First-principles data

manganese rhodium telluride MnRhTe (space group F-43m, No. 216) by SOGGA -> bulk modulus K 135 GPa
lutetium scandium rhodium telluride LuScRh2Te2 (space group P-4m2, No. 115) by PET-OMat-S (machine-learned potential) -> bulk modulus K 110 GPa
Zn2Hf2GeO8 (space group C2/m, No. 12) by MACE-MPA-0+D3(BJ) (machine-learned potential) -> bulk modulus K 72 GPa
NiMo (space group Pm-3m) by EAM (force field) (remark: doubtful: the cell is unstable against strain in DFT) -> bulk modulus K 186 GPa
IrSeSO8 (space group Cm, No. 8) by MACE-MPA-0+D3(BJ) (machine-learned potential) -> bulk modulus K 12 GPa
burnt lime (CaO) by rev-vdW-DF2 -> bulk modulus K 113 GPa [experiment: bulk modulus = 112 GPa (298 K, isothermal)]
barium palladium nickel antimonide Ba2PdNiSb2 (space group P-6m2, No. 187) by PBEsol -> bulk modulus K 57 GPa
Ir3Ag4Cu (space group P2/m) by SevenNet-0 (machine-learned potential) -> bulk modulus K 159 GPa